Computed values

Crystal	Symmetry	Case	Theory	Remark	Result
OH-terminated amorphous HfO2 (6.7 OH nm⁻²)	-	F atom (bonded to S; F-S 1.57 Å; one of 2 alike) of intact adsorbed SF4, coverage 0.84 × 10¹⁴ cm⁻²	r2SCAN on r2SCAN+rVV10 geometries	one small patch, and a learned potential made the glass	Bader charge on F in the ground state -0.66 e; initial-state F 1s CLS range over like atoms (max − min) 0.21 eV
α-cristobalite SiO2(101) with 4.9 single silanols per nm²	-	band of the O-H stretch of OH bonded to Hf (the lower in wavenumber of 2 such; one mode per cell) at the reacting site after the step O-HfCl2(OH)* + H2O → O-HfCl(OH)2* + HCl (earlier: HfCl4 binds at O-H and loses Cl as HCl, then H2O replaces the grafted group's Cl with OH, releasing HCl), 1.6 nm² cell	rev-vdW-DF2	such values missed their lab check in r2SCAN+rVV10; the product may have lower forms	wave number (harmonic) 3687 1/cm
hydroxylated α-Al2O3(0001), with 5.1 terminal OH and 5.1 bridging OH per nm²	-	surface O atom (bonded to 3 Al; 2.4 Å below the adsorbate-free surface's top heavy atom) beside reacted aniline (turned into C6H8N (with H from the slab, with no bond to the surface)), coverage 0.73 per nm²	HSE06 ΔSCF on r2SCAN+rVV10 geometries	other products may be lower	binding energy Eb of the oxygen 1s level with respect to the vacuum level of the surface without adsorbates (calibrated to one measured line) 535.91 eV; XPS chemical shift of O 1s from the substrate component -0.57 eV
isolated Bi adatom at the A-type step (square microfacet) of Zn(0001)	-	-	RPBE	-	step attachment energy at the ascending step edge, relative to the terrace (negative if bound to the step) -0.837 eV
wurtzite AlN	P63mc	B on Al's site next to Be on Al's site, charge 0, spin 1/2, about C1 symmetry, nucleus: Al with 4 N at 1.88 to 1.93 Å, 4.3 Å from the atom with the most spin	PBEsol on HSE06 geometries	-	²⁷Al nuclear quadrupole coupling constant (NQCC) 2.45 MHz; Voronoi spin population of the atom 0.013 electrons
the reaction H2O2* → OOH* + H* on Ir(111) precovered with 7.8 CO per nm²	-	1.03 nm² cell	r2SCAN+rVV10//rev-vdW-DF2	the same calculation in rev-vdW-DF2 missed its lab check on clean surfaces' barriers; the layer rearranges into a higher form than its reference, and a lower one may exist; an adsorbed state may be short-lived	activation energy of the reverse reaction from the separately adsorbed products 0.55 eV
wurtzite GaN	P63mc	Mn on Ga's site next to interstitial Be, charge +2, Cs symmetry	r²SCAN	-	average distance between the defect Be atom and 3 neighboring N atoms 1.667 Å; total magnetic moment (spin contribution) 4 μB